r²SCAN+rVV10 predicts that a neutral native titanium interstitial (Ti$_\text{i}$) in ZnTiNb$_2$O$_8$ (P2) (24-site supercell, all Δμ = 0 relative to the elemental phases) has a defect formation enthalpy ΔH$_f$ of -0.61 eV.
r2SCAN meta-GGA gives oP10-FeB$_4$(010) surface (10.5 Å thin film) (remark: doubtful: it includes the strain energy of another functional's geometry) a surface energy of 3.70 J/m².
HSE12s+SOC predicts that a (001) film of ThC (about 8 Å thick, with Y for the outermost Th) has a work function Φ of 2.30 eV.
HSE06 hybrid DFT predicts that sodium at the strontium position (NaSr) in Sr$_2$CeO$_4$ (Pbam) (1 out of 8) (remark: doubtful: the run may have ended in a false, metastable or unconverged electronic or spin state) has a calculated maximum bandgap in the neighbourhood of the Fermi energy of 2.795 eV and a largest atomic spin magnetic moment of 0.283 μ_B.
DFT-LDA predicts that a neutral vacancy on the copper sublattice (VCu) (site 3 of 4) in Au$_5$Cu$_7$ (C2/m) (Cu-rich environment, 36 atoms per supercell) (remark: doubtful: it includes the strain energy of another functional's geometry) has a defect formation enthalpy ΔH$_f$ of 1.45 eV.
HISS predicts that a neutral vacancy on the tin sublattice (VSn) in Ti$_4$InSnC$_2$ (P$\bar{6}$m2) (32 atoms per supercell) has a DOS near E$_F$ (about ±0.4 eV) of 0.354 states/eV per atom.
r2SCAN meta-GGA gives the (110) surface of PtGe2 (Pnnm) (4.2 Å film) an average nearest-neighbor distance ⟨d$_{NN}$⟩ of 2.650 Å, a distance between the top and bottom atomic planes of the slab of 2.352 Å and a minimum interatomic distance of 2.650 Å.
HISS predicts that Cr$_2$Mn(10$\bar{1}$0) surface (P$\bar{3}$m1) (10.2 Å thin film) has a DOS near E$_F$ (about ±0.2 eV) of 0.545 states/eV per atom.
r2SCAN meta-GGA predicts that the (010) surface of CaRhZn (Pnma) (13.1 Å film) has an average nearest-neighbor distance ⟨d$_{NN}$⟩ of 2.639 Å, a distance between the top and bottom atomic planes of the slab of 11.13 Å and a minimum interatomic distance of 2.429 Å.
optB88-vdW predicts that tungsten at the tantalum position (WTa) in Ta$_2$Ni$_3$Zn (P6$_3$/mmc) (1 out of 12) (remark: doubtful: it includes the strain energy of another functional's geometry) has a substitution energy of 0.59 eV.
r2SCAN meta-GGA predicts that neutral hydrogen at an interstitial site (H$_\text{i}$) in InSb$_2$O$_4$Br (P4/mmm) (32 atoms per supercell) has a largest host-atom relaxation distance of 0.635 Å.
PBEsol+D3(BJ) predicts that ordered In$_{0.25}$Al$_{0.25}$Ga$_{0.5}$P$_{0.75}$As$_{0.25}$ (Pm) (remark: doubtful: it includes the strain energy of another functional's geometry) has an alloy formation enthalpy from the Pm parent compounds InGa$_3$P$_3$As and InAl$_3$P$_3$As of -1.849 meV/atom.
vdW-DF-C09 gives neutral oxygen at an interstitial site (O$_\text{i}$) in Au$_2$Zn$_3$Sn$_2$ (P6$_3$/mmc) (42 atoms per supercell) a DOS near E$_F$ (about ±0.4 eV) of 0.301 states/eV per atom.
HSE06 hybrid DFT predicts that AuAl(001) surface (P4/nmm) (15.8 Å thin film) has a calculated band gap E$_g$ of 0.00 eV. In the lab, bulk AuAl (phase not stated) shows a band gap of 0 eV (metallic, no gap).
GGA-PBEsol predicts that Ti$_2$ZnAl$_3$(10$\bar{1}$0) surface (P6$_3$/mmc) (13.3 Å thin film) has a surface energy of 1.80 J/m².
r2SCAN meta-GGA predicts that zinc at the gallium position (ZnGa) in Zr$_2$PdNiCu$_2$Ga$_2$ (P$\bar{4}$m2) (1 out of 8) has a DOS near E$_F$ (about ±0.4 eV) of 0.433 states/eV per atom.
HSE06 hybrid DFT gives indium at the aluminum position (InAl) in ordered Ga$_{0.8}$Al$_{0.2}$As$_{0.2}$Sb$_{0.8}$ (R3m) (1 out of 4) a substitution energy of 0.31 eV.
GGA-PBEsol gives AuInSSe (Cm) a bulk modulus of 49 GPa.
BEEF-vdW predicts that Hf$_3$ZrO (Pm$\bar{3}$m) has an E$_f$ of -1.04 eV per atom.
HSE06 hybrid DFT predicts that Sn3Ge3Se2Te4 (P1) has a calculated maximum bandgap in the neighbourhood of the Fermi energy of 0.576 eV and a calculated HOMO-LUMO gap of 0.576 eV.
GGA-PBEsol gives chromium at the titanium position (CrTi) in TiS (P6$_3$/mmc) (1 out of 18) a substitution energy of 2.29 eV.
HSE06 hybrid DFT predicts that Ni$_3$In$_4$(001) surface (C2/m) (14.7 Å thin film) (remark: doubtful: it includes the strain energy of another functional's geometry) has a surface energy of 0.98 J/m².
GAM gives the (11-20) surface of TaRuGe (P-6m2) (8.5 Å film) a surface energy of 2.60 J/m².
PET-OMat-S (machine-learned potential) predicts that ordered InP$_{0.5}$Sb$_{0.5}$(110) surface (I$\bar{4}$2d) (8.8 Å thin film) has a surface energy of 0.43 J/m².